DFT results

* Rh-Bi compound RhBi2 (space group C2/m): GGA-PBEsol mean bond length between the Rh site and its 8 nearest neighbours 2.790 angstrom